| crystal | system | functional | remark | isotropic ¹⁷O hyperfine coupling [MHz] | principal ¹⁷O hyperfine value (smallest in size) [MHz] | principal ¹⁷O hyperfine value (middle in size) [MHz] | principal ¹⁷O hyperfine value (largest in size) [MHz] |
|---|---|---|---|---|---|---|---|
| amorphous InGaZnO4 of low density (4.75 g/cm³) | O atom (neighbours In at 2.07 Å (which has 5 O), In at 2.09 Å (4 O), In at 2.17 Å (5 O); 2.3 Å from the defect) at an O vacancy (charge +1; the missing O was bonded to 3 In; nearest metals In at 1.8 Å, In at 2.0 Å, In at 2.2 Å, Zn at 3.2 Å and Zn at 3.4 Å) | LAK on r2SCAN geometries | not checked against measurements; a learned potential made the glass; this form is never the stable one in HSE06 | -46.6 | -32.3 | -32.7 | -74.9 |
| amorphous-phase Ga2O3 | O atom (neighbours Ga at 1.84 Å (which has 4 O), Ga at 1.86 Å (3 O), Ga at 2.13 Å (5 O); 3.26 Å from the defect) at an O vacancy (charge +1; the missing O was bonded to 2 Ga; nearest metals Ga at 1.8 Å, Ga at 1.9 Å, Ga at 2.6 Å, Ga at 3.6 Å and Ga at 3.6 Å) | LAK on r2SCAN geometries | not checked against measurements; a learned potential made the glass; the structure isn't a minimum in HSE06; this form is never the stable one in HSE06 | -19.0 | -11.2 | -11.4 | -34.5 |